Within DFT-PBEsol, VS2(100) surface in P4_2/mnm (8.5 Å film) is found to have a nearest-neighbor distance averaged over all atoms of 2.241 Å, a slab thickness between the outermost nuclei of 8.206 Å and a shortest interatomic distance d_min of 2.205 Å. Within MS2, aluminum substituting for tin (next to 4 Sn) in Sn2Si in Imma (1 in 20) (remark: doubtful: it includes the strain energy of another functional's geometry) is found to have a substitution energy of 0.09 eV. Within DFT-HSE06, a nanosheet of PbGePBr in Pmn2_1 (1 layer) is found to have a calculated bandgap energy of 1.23 eV. A sheet of NbSn2Se6 in C2/m (1 layer) was studied in PBE+D3(BJ), where its work function equals 5.40 eV. Within DFT (LDA), TaRuO4(100) surface in Cmmm (12.8 Å film) is found to have an E_surf of 1.59 J m-2. ZrSe2 in P-3m1 (under +0.75% of biaxial strain in the (0001) plane) was studied in PBE+D3(BJ), where its calculated highest occupied to lowest unoccupied eigenvalue gap equals 0.054 eV. ordered Si0.5Ge0.5(10-10) surface in R-3m (4.6 Å film, hydrogen-capped) was studied in HSE06@PBE, where its calculated bandgap energy equals 2.78 eV. In the lab, Si0.5Ge0.5 (alloy, amorphous) shows an optical gap of 1.45 eV (film, hydrogenated a-Si,Ge:H, about 50 at.% Ge, glow discharge, Tauc plot). A nanosheet of Sb2Se2Te in R3m (1 layer) was studied in PBE+D3(BJ) (remark: doubtful), where its electron affinity χ equals 4.16 eV.